DFT results

* 4H-CSi, Mn-on-Si substitution (MnSi), 4H polytype, charge 0, spin 3/2, on the hexagonal site of Si, about C3v symmetry, nucleus: C with 3 Si at 1.84 to 1.85 Å and 1 Mn at 2.00 Å, 2.0 Å from the atom with the most spin: HSE (remark: may be spin-contaminated) isotropic ¹³C hyperfine coupling constant 0.65 MHz, ¹³C anisotropic hyperfine parameter b (A∥ = a + 2b) 2.93 MHz, spin-up minus spin-down electron count in the atom's Voronoi cell 0.049 electrons, atomic p spin population ρ_p (PAW sphere) 0.004 electrons